First-principles data

We ran HSE06 hybrid DFT on substitutional Zr on the Hf site adjacent to interstitial O in o-hafnium dioxide (Pca2_1) (charge -1, spin 1/2, about C1 symmetry, nucleus: O with 1 O at 2.00 Å and 4 Hf at 2.07 to 2.88 Å, part of the defect and with the most spin) (remark: this charge is never the stable one; the electron may be partly the host's own) and found that its isotropic ¹⁷O HFCC is -65.2 MHz, its ¹⁷O anisotropic hfi parameter (A∥ − a)/2 is -91.1 MHz, its ¹⁷O quadrupole coupling constant is -8.36 MHz, its asymmetry parameter η is 0.21, its spin density integrated over the atom's Voronoi cell is 0.554 electrons and its s-projected spin magnetization within the atom's PAW sphere is 0.012 electrons.
We ran HSE06 hybrid DFT on substitutional Nb on the Zr site adjacent to a missing O atom in monoclinic zirconium oxide (charge +2, spin 1/2, on the O site with 3 Zr at a mean 2.09 Å, about C1 symmetry, nucleus: O with 1 Nb at 2.00 Å and 3 Zr at 2.19 to 2.32 Å, 2.0 Å from the atom with the most spin) and found that its isotropic ¹⁷O HFCC is -5.06 MHz, its ¹⁷O anisotropic hfi parameter (A∥ − a)/2 is -4.75 MHz, its ¹⁷O quadrupole coupling constant is 1.41 MHz, its asymmetry parameter η is 0.74, its spin density integrated over the atom's Voronoi cell is 0.029 electrons and its s-projected spin magnetization within the atom's PAW sphere is 0.001 electrons.
When substitutional Na on the Al site in alpha-aluminium oxide (charge -1, spin 1/2, about C1 symmetry, nucleus: O with 3 Al at 1.87 to 1.96 Å and 1 Na at 2.10 Å, with the most spin) is calculated with DD-PBE0 on HSE06 geometries, the isotropic ¹⁷O HFCC is -55.8 MHz, the ¹⁷O anisotropic hfi parameter (A∥ − a)/2 is -110 MHz, the ¹⁷O quadrupole coupling constant is -11.5 MHz and the spin density integrated over the atom's Voronoi cell is 0.678 electrons.